First-principles data

Q: What does WC give for the (010) surface of WVO4 (Cmmm) (10.3 Å film)?
A: The density of states within about 0.2 eV of the Fermi level is 0.519 states/eV per atom, the spin polarisation near the Fermi level is 44.86 % and the largest spin moment on one atom is 1.802 μB.

Task: estimate the r²SCAN+rVV10 result for a sheet of 3R-TaSe2 (R3m) (2 layers).
Answer: density of states within about 0.2 eV of the Fermi level 0.754 states/eV per atom

Task: estimate the PBEsol result for the Au₃Mg₂ (0001) surface (P3̄m1) (5.6 Å thick layer) (remark: doubtful).
Answer: density of states within about 0.2 eV of the Fermi level 0.348 states/eV per atom

Q: What does LDA give for a sheet of SbGaSe2Te (R3m) (2 layers) (remark: doubtful)?
A: The density of states within about 0.2 eV of the Fermi level is 0.170 states/eV per atom.

Task: estimate the PBE result for the Sn₄C₃Ge (112̄0) surface (P3m1) (5.6 Å thick layer).
Answer: density of states within about 0.2 eV of the Fermi level 0.470 states/eV per atom

Q: What does optB88-vdW give for the Ta₂W₃Mo (010) surface (Cmm2) (6.8 Å thick layer)?
A: The density of states within about 0.2 eV of the Fermi level is 0.891 states/eV per atom.

Q: What does PBE give for the BaSi₂ (110) surface (I4₁/amd) (6.6 Å thick layer)?
A: The density of states within about 0.2 eV of the Fermi level is 0.441 states/eV per atom.

Q: What does PBE give for the (010) surface of Ti5C2N3 (Immm) (8.5 Å film)?
A: The density of states within about 0.2 eV of the Fermi level is 0.303 states/eV per atom.

Task: estimate the LDA result for the B2 VMn (110) surface (4.0 Å thick layer) (remark: doubtful).
Answer: density of states within about 0.2 eV of the Fermi level 1.237 states/eV per atom

Q: What does PBE give for the (001) surface of Ti2C (Fd-3m) (8.6 Å film)?
A: The density of states within about 0.2 eV of the Fermi level is 0.623 states/eV per atom.

Q: What does PBE give for the TiCoSi (001) surface (Pnma) (10.3 Å thick layer)?
A: The density of states within about 0.2 eV of the Fermi level is 1.084 states/eV per atom.

Q: What does PBE give for the (001) surface of PtPdSi2 (P21/m) (18.2 Å film)?
A: The density of states within about 0.2 eV of the Fermi level is 0.359 states/eV per atom.

Q: What does rev-vdW-DF2 give for the omega-phase Ti (101̄0) surface (10.6 Å thick layer)?
A: The density of states within about 0.2 eV of the Fermi level is 1.305 states/eV per atom.

Task: estimate the PBE result for PtAg₃ (Pm3̄m).
Answer: density of states within about 0.2 eV of the Fermi level 0.329 states/eV per atom and mean Fermi velocity 8.629 10⁵ m/s

Task: estimate the LDA result for the Zr₃Ga₂ (100) surface (P4/mbm) (10.9 Å thick layer).
Answer: density of states within about 0.2 eV of the Fermi level 1.289 states/eV per atom

Q: What does LDA give for the rock-salt TaC (001) surface (11.1 Å thick layer)?
A: The density of states within about 0.2 eV of the Fermi level is 0.334 states/eV per atom.